Simulation summary

Q: What does r2SCAN give for ordered Sn0.125Si0.875 (space group P-43m) (+1% isotropic strain within the (001) plane) (remark: without LO-TO splitting)?
A: The highest phonon wavenumber at q = 0 (without LO–TO splitting) is 480 cm-1.

Q: What does PBE give for KBiO2 (space group R-3m) (remark: without LO-TO splitting)?
A: The highest phonon wavenumber at q = 0 (without LO–TO splitting) is 383 cm-1.

Task: estimate the PET-OMat-S (machine-learned potential) result for Pd3Ag2Cu7 (space group P-4m2) (remark: without LO-TO splitting).
Answer: highest phonon wavenumber at q = 0 (without LO–TO splitting) 223 cm-1

Task: estimate the MACE-MPA-0 (machine-learned potential) result for HfZr2SiO8 (space group Cmm2) (remark: without LO-TO splitting).
Answer: highest phonon wavenumber at q = 0 (without LO–TO splitting) 776 cm-1